Calculated properties

LaY3Ti4O12 in Pm by r²SCAN+U -> average electron effective mass 3.00 m0
BaRh2(P2O7)2 in P-1 by r2SCAN meta-GGA -> average electron effective mass 2.80 m0
NaAg2AuCl8 in P2/m by r²SCAN+rVV10 -> average electron effective mass 9.20 m0
TiTaO4 in I41md by r²SCAN+U -> average electron effective mass 1.40 m0
B1 calcium polonide by r²SCAN+rVV10 -> average electron effective mass 0.36 m0
CaGe3Se4 in Pm by r²SCAN+rVV10 -> average electron effective mass 0.44 m0
KLi4TlBi2 in P4/mmm by r2SCAN meta-GGA -> average electron effective mass 0.12 m0
LiTlMoF6 in C2 by r²SCAN+U -> average electron effective mass 13.00 m0
Cs2AgCrCl6 in P-3m1 by r²SCAN+U+rVV10 -> average electron effective mass 4.50 m0
CmMnAsO in P4/nmm by r2SCAN meta-GGA -> average electron effective mass 3.30 m0
elpasolite Cs2NaMoCl6 by r²SCAN+U+rVV10 -> average electron effective mass 1.10 m0
VHSe2 in R3m by r²SCAN+rVV10 -> average electron effective mass 0.97 m0